Crystal  Space group  Case  Method  Remark  Result
ordered Ga0.5Al0.5P  Pmm2  P_Al× defect (site 1 of 2), 48-atom cell, from the pure elements  r²SCAN  -  energy of formation 3.5 eV
Zr2ZnAl(100) surface  I4/mmm  10.7 Å film  HISS  -  density of states within about 0.2 eV of the Fermi energy 0.704 states/eV per atom
Sr2BN2F  Pnma  Lu substituting for Sr (9-fold site), 1 in 16  HSE  -  theoretical maximum bandgap in the neighbourhood of the Fermi energy 3.574 eV; theoretical ε(lowest unoccupied) − ε(highest occupied) 0.000 eV
Nb4VN5  P-6m2  -  PBEsol+DMFT  -  largest long-lived d-shell local moment in the paramagnetic state 0.085 μ_B; max. instantaneous d moment 1.688 μ_B
TlCdCrCl6  P312  -  r²SCAN  -  max. atomic spin moment m_s 2.828 μ_B
ZrAuIn(11-20) surface  P63/mmc  7.2 Å film  r²SCAN+SOC  -  theoretical energy gap 0.0 eV
Sc3Pt2(10-10) surface  P-3m1  7.9 Å film  DFT-LDA  doubtful: it includes the strain energy of another functional's geometry  surface energy 1.9 J/m^2
La3In2(010) surface  Immm  7.4 Å film  HSE  -  density of states within about 0.2 eV of the Fermi energy 0.700 states/eV per atom
WMoSi4C6  P3m1  Al substituting for Si (site 1 of 4), 1 in 16  r²SCAN  -  ΔE_sub 0.3 eV
Ca2Rh3As  R-3m  Au substituting for Rh, 1 in 12  SOGGA  -  density of states within about 0.4 eV of the Fermi energy 0.518 states/eV per atom
Cu2CdSiS4(100) surface  I-42m  5.4 Å film  HISS  doubtful: it includes the strain energy of another functional's geometry  surface energy 0.8 J/m^2
MgCd3Te3Se  R3m  -  GGA-PBEsol  -  polycrystalline longitudinal sound velocity 3.383 km s⁻¹; transverse elastic wave velocity in the polycrystal 1.615 km s⁻¹; Debye temperature Θ_D from the average sound velocity 169.8 K
Cu2GeSeTe2(100) surface  Imm2  4.2 Å film  HSE  -  electron affinity (EA) 3.8 eV
BaMg9Al3  P-1  V_Al× defect (next to 2 Al and 8 Mg), 26-atom cell  r²SCAN+SOC  -  density of states within about 0.4 eV of the Fermi energy 0.389 states/eV per atom
W3B  Cmcm  -  r²SCAN  -  unit-cell edge length a 3.127 Å; unit-cell edge length b 9.224 Å; length of lattice vector c 7.385 Å
W2V2S5Te3  Pm  S_W× defect (3-fold site), 24-atom cell  rVV10  -  density of states within about 0.4 eV of the Fermi energy 0.444 states/eV per atom
MgZn4O5  Immm  Ga substituting for Zn (site 1 of 2), 1 in 20  HSE  doubtful: it includes the strain energy of another functional's geometry  ΔE_sub 0.8 eV
VMn2Al5  I4/mmm  Fe substituting for Mn, 1 in 8  GGA-PBEsol  -  density of states within about 0.4 eV of the Fermi energy 0.545 states/eV per atom; spin polarisation in the vicinity of the Fermi level -32.80 %; cell spin magnetic moment 15.35 μ_B; max. atomic spin moment m_s 2.136 μ_B
Pt3In2  P63/mmc  Pd_Pt defect, 1 in 24  r²SCAN  -  unit-cell edge length a 5.613 Å; length of lattice vector c 13.82 Å; average of the 11 shortest interatomic distances from the doping site 2.828 Å; lattice volume change on a per-atom basis -0.062 %
L12-ordered CrPt3(111) surface  -  8.9 Å film  MVS  doubtful  density of states within about 0.2 eV of the Fermi energy 1.222 states/eV per atom
CaYIn6  P4/mmm  Sr_Y defect, 1 in 4  GGA-PBEsol  -  density of states within about 0.4 eV of the Fermi energy 0.472 states/eV per atom
CoPt3Ni3  Imm2  (010) surface, 5.4 Å film  SevenNet-0 (machine-learned potential)  -  surface energy 2.0 J/m^2
Sr2Pd  I4/mcm  (100) surface, 14.9 Å film  GGA-PBEsol  -  surface energy 0.4 J/m^2
Fe8Al2Si  C2/m  (100) surface, 15.0 Å film  GGA-PBEsol  -  vacuum work function 4.2 eV
HfTa4C5  I4/m  (001) surface, 8.9 Å film  r²SCAN+SOC  doubtful: it includes the strain energy of another functional's geometry  surface energy 1.7 J/m^2
La8AgSn2(100) surface  C2/m  9.4 Å film  r²SCAN  -  vacuum work function 3.0 eV
CaBe2N2(100) surface  I4/mcm  11.1 Å film  TASK  -  ionization potential 5.2 eV
Pd5Au2Cu  I4/mmm  Pt_Pd defect (next to 4 Au and 8 Pd), 1 in 20  HSE  -  density of states within about 0.4 eV of the Fermi energy 0.555 states/eV per atom
ordered Sn0.5Ge0.5  P-4m2  Mn_Sn defect (site 1 of 2), 1 in 16  vdW-DF-cx  -  density of states within about 0.4 eV of the Fermi energy 0.203 states/eV per atom; spin polarisation in the vicinity of the Fermi level 10.35 %; cell spin magnetic moment 3.941 μ_B; max. atomic spin moment m_s 3.651 μ_B
La2Te5  P21/m  P substituting for Te (site 5 of 5), 1 in 20  vdW-DF-cx  -  density of states within about 0.4 eV of the Fermi energy 0.246 states/eV per atom
ScCuGa2(010) surface  Cmcm  9.6 Å film  optPBE-vdW  -  density of states within about 0.2 eV of the Fermi energy 0.510 states/eV per atom
ZrSn4S4Se6  P3m1  P substituting for Se (site 4 of 6), 1 in 18  PET-OMat-S+D3(BJ) (machine-learned potential)  -  ΔE_sub 1.7 eV